HISS gives a silicon dangling bond with three oxygen back bonds near the interface between SiO$_2$ and the polar surfaces of 4H-SiC (4.6 Å into the amorphous SiO2 from interface 1, the Si face, (0001), of 4H-SiC against SiO2, total charge 0, reaction: Si-H + HCl → Si-Cl + H2) (remark: one path at one site in one model; an end point may not be fully relaxed; the products have a lower arrangement; not checked against measurements) a final-state energy E$_{FS}$ measured from the neutral passivated site and gas-phase HCl at infinite separation of -0.31 eV.